Simulation summary

[a mean-field microkinetic model on r2SCAN+rVV10//rev-vdW-DF2 (worse than guessing on published processes)] Nb(CH3)3Cl2/SiH3Cl thermal ALD of NbSi2 (Nb(CH3)3Cl2 dosed first) on Si-terminated NbSi2(10-12), doses: 10 Pa for 2 s then 100 Pa for 10 s, with 5 s purges (remark: this model missed its lab check; the model has no sink for the precursor's carbon, so any that stays limits growth; some by-products' volatility is assumed; saturation is unsure, as dense layers rebuild the surface; no growth of NbSi2, with solid C favoured; that may be false, as this functional puts deposition too far uphill): net Nb gain per ALD cycle at a substrate temperature of 400 °C = 0.12 atoms/nm², net Si gain per ALD cycle at a substrate temperature of 400 °C = 0.24 atoms/nm²